Calculated properties

compound  case  theory  remark  result
gaseous SnCl2(PMe3)  name: dichloro(trimethylphosphine)tin  G0W0@ωB97X-D3(BJ)//ωB97X-D3(BJ)  not checked against measurements  ionization energy of occupied level 14, counted from the highest, degenerate levels grouped 18.8 eV; ionization energy of occupied level 15, counted from the highest, degenerate levels grouped 23.3 eV; ionization energy of occupied level 16, counted from the highest, degenerate levels grouped 23.4 eV; ionization energy of occupied level 17, counted from the highest, degenerate levels grouped 25.3 eV
gaseous BBr3(NHMe2)  name: tribromo(dimethylamine)boron  G0W0@ωB97X-D3(BJ)//ωB97X-D3(BJ)  not checked against measurements  ionization energy of occupied level 14, counted from the highest, degenerate levels grouped 23.0 eV; ionization energy of occupied level 15, counted from the highest, degenerate levels grouped 23.3 eV; ionization energy of occupied level 16, counted from the highest, degenerate levels grouped 23.6 eV; ionization energy of occupied level 17, counted from the highest, degenerate levels grouped 23.9 eV; ionization energy of occupied level 18, counted from the highest, degenerate levels grouped 24.3 eV; ionization energy of occupied level 19, counted from the highest, degenerate levels grouped 30.9 eV
gaseous Si(OMe)3(OEt)  name: ethoxytrimethoxysilane  G0W0@ωB97X-D3(BJ)//ωB97X-D3(BJ)  not checked against measurements  ionization energy of occupied level 14, counted from the highest, degenerate levels grouped 20.7 eV; ionization energy of occupied level 15, counted from the highest, degenerate levels grouped 22.5 eV; ionization energy of occupied level 16, counted from the highest, degenerate levels grouped 24.2 eV; ionization energy of occupied level 17, counted from the highest, degenerate levels grouped 30.9 eV; ionization energy of occupied level 18, counted from the highest, degenerate levels grouped 32.0 eV
gaseous Al(CF3)Cl2  name: dichloro(trifluoromethyl)aluminium  G0W0@ωB97X-D3(BJ)//ωB97X-D3(BJ)  not checked against measurements  ionization energy of occupied level 14, counted from the highest, degenerate levels grouped 38.1 eV; ionization energy of occupied level 15, counted from the highest, degenerate levels grouped 40.5 eV
gaseous ZnMe(OSiMe3)  name: methyl(trimethylsiloxo)zinc  G0W0@ωB97X-D3(BJ)//ωB97X-D3(BJ)  not checked against measurements  ionization energy of occupied level 14, counted from the highest, degenerate levels grouped 22.2 eV; ionization energy of occupied level 15, counted from the highest, degenerate levels grouped 22.6 eV; ionization energy of occupied level 16, counted from the highest, degenerate levels grouped 28.7 eV
gaseous MgCp(OSiMe3)  name: (cyclopentadienyl)(trimethylsiloxo)magnesium  G0W0@ωB97X-D3(BJ)//ωB97X-D3(BJ)  not checked against measurements  ionization energy of occupied level 14, counted from the highest, degenerate levels grouped 22.4 eV; ionization energy of occupied level 15, counted from the highest, degenerate levels grouped 22.8 eV; ionization energy of occupied level 16, counted from the highest, degenerate levels grouped 27.3 eV; ionization energy of occupied level 17, counted from the highest, degenerate levels grouped 28.0 eV
gaseous CF3NF2  name: pentafluoromethylamine  G0W0@ωB97X-D3(BJ)//ωB97X-D3(BJ)  not checked against measurements  ionization energy of occupied level 14, counted from the highest, degenerate levels grouped 39.8 eV; ionization energy of occupied level 16, counted from the highest, degenerate levels grouped 41.2 eV
gaseous SnCl2(NCMe)  name: (acetonitrile)dichlorotin  G0W0@ωB97X-D3(BJ)//ωB97X-D3(BJ)  not checked against measurements  ionization energy of occupied level 14, counted from the highest, degenerate levels grouped 25.6 eV; ionization energy of occupied level 15, counted from the highest, degenerate levels grouped 29.6 eV
gaseous SnCl4(NMe3)  name: tetrachloro(trimethylamine)tin  G0W0@ωB97X-D3(BJ)//ωB97X-D3(BJ)  not checked against measurements  ionization energy of occupied level 14, counted from the highest, degenerate levels grouped 21.2 eV; ionization energy of occupied level 15, counted from the highest, degenerate levels grouped 23.9 eV; ionization energy of occupied level 16, counted from the highest, degenerate levels grouped 24.1 eV; ionization energy of occupied level 17, counted from the highest, degenerate levels grouped 24.8 eV; ionization energy of occupied level 18, counted from the highest, degenerate levels grouped 25.3 eV; ionization energy of occupied level 19, counted from the highest, degenerate levels grouped 30.2 eV
gaseous P(SiMe3)Cl2  name: dichloro(trimethylsilyl)phosphine  G0W0@ωB97X-D3(BJ)//ωB97X-D3(BJ)  not checked against measurements  ionization energy of occupied level 14, counted from the highest, degenerate levels grouped 22.4 eV; ionization energy of occupied level 15, counted from the highest, degenerate levels grouped 23.3 eV; ionization energy of occupied level 16, counted from the highest, degenerate levels grouped 25.0 eV; ionization energy of occupied level 17, counted from the highest, degenerate levels grouped 26.1 eV
gaseous ZnCl(NEtMe)  name: chloro(ethylmethylamido)zinc  G0W0@ωB97X-D3(BJ)//ωB97X-D3(BJ)  not checked against measurements  ionization energy of occupied level 14, counted from the highest, degenerate levels grouped 17.7 eV; ionization energy of occupied level 15, counted from the highest, degenerate levels grouped 19.9 eV; ionization energy of occupied level 16, counted from the highest, degenerate levels grouped 21.6 eV; ionization energy of occupied level 17, counted from the highest, degenerate levels grouped 24.3 eV; ionization energy of occupied level 18, counted from the highest, degenerate levels grouped 24.3 eV; ionization energy of occupied level 19, counted from the highest, degenerate levels grouped 27.4 eV
gaseous SeH(NHtBu)  name: (tert-butylamido)hydridoselenium  G0W0@ωB97X-D3(BJ)//ωB97X-D3(BJ)  not checked against measurements  ionization energy of occupied level 14, counted from the highest, degenerate levels grouped 21.5 eV; ionization energy of occupied level 15, counted from the highest, degenerate levels grouped 22.5 eV; ionization energy of occupied level 16, counted from the highest, degenerate levels grouped 24.7 eV; ionization energy of occupied level 17, counted from the highest, degenerate levels grouped 28.0 eV
gaseous TeO2Br2  name: dibromodioxotellurium  G0W0@ωB97X-D3(BJ)//ωB97X-D3(BJ)  not checked against measurements  ionization energy of occupied level 14, counted from the highest, degenerate levels grouped 29.2 eV; ionization energy of occupied level 15, counted from the highest, degenerate levels grouped 30.7 eV